At the MACE-MPA-0 (machine-learned potential) level, Fe2Mn2PdPt in P2/m, No. 10 (on the lattice of Mn2Fe2PdNi) shows a lowest optical phonon at the zone centre (negative if imaginary) of 87.08 cm⁻¹.

According to PET-OMAD-S (machine-learned potential), IrRu in P4/mmm, No. 123 has a volume of 13.7 Å³/atom.

At the r2SCAN+D3(BJ) level, F4N2Ta in P-1, No. 2 (on the lattice of VN2F4) (remark: without LO-TO splitting) shows a highest zone-center phonon of 2424 cm-1.

According to MACE-MPA-0 (machine-learned potential), ordered Sn0.5Si0.5O2 in I-4, No. 82 (+4.5% biaxial strain in the (001) plane) has an energy relative to the unstrained cell of 7.803 meV/atom and a mean in-plane stress, positive in tension of 1.591 GPa.